Calculated properties

[r²SCAN] Mg3La2YZn6In3 in F222: mean interatomic distance between yttrium and its 16 nearest neighbouring atoms = 3.446 Å